Computed values

the Σ5 (210)[001] symmetric tilt grain boundary in CsCl-type RuAl containing interstitial O (most stable interstitial site, one solute atom per 1.19 nm²) was studied in r2SCAN (remark: not checked against measurements), where its segregation energy relative to an interstitial site in bulk RuAl (negative = favourable) equals -0.73 eV.

Within r2SCAN, interstitial F at the coincidence interface of RuAl(110) with Ta-terminated WC-type TaN(0001) (most stable interstitial site, one solute atom per 1.51 nm², matched at 6:10 surface cells, rotated by 24.7°, TaN strained by 1.6% and -0.5%) (remark: not checked against measurements; an idealized interface, with no sites tried inside the TaN) is found to have a segregation energy relative to an interstitial site in bulk RuAl (negative = favourable) of -2.09 eV.

Within RPBE, C interstitial at the coincidence-site-lattice interface between RuAl(110) and N-terminated TiN(111) (one solute atom per 1.64 nm², matched at 13:21 surface cells, rotated by 11.3°, TiN strained by 1.7% and -1.2%) (remark: not checked against measurements; an idealized interface, with no sites tried inside the TiN) is found to have a segregation energy at the most stable site, relative to an interstitial site in bulk RuAl (negative = favourable) of -0.28 eV.